DFT results

rhombohedral bismuth (11-20) (9.2 Å thick film) was studied in DFT (PBE), where its average nearest-neighbor distance equals 3.067 Å, its slab thickness d between the centres of the outermost atoms equals 6.708 Å and its minimum interatomic distance equals 3.067 Å.

Co2AgCu (No. 99) was studied in DFT (PBE), where its magnetization M equals 0.8 μ_B/atom.

A cadmium-on-indium substitution (site 3 of 3) in ordered In1.5Al0.5O3 (No. 146) (site fraction 1/12) was studied in r2SCAN meta-GGA, where its net spin magnetization integrated over the cell equals 0.999 Bohr magnetons and its largest local magnetic moment (spin contribution) equals 0.107 Bohr magnetons.

PdNiGe2 (100) (No. 31) (14.3 Å thick film) was studied in r2SCAN meta-GGA, where its surface energy σ equals 1.4 J/m².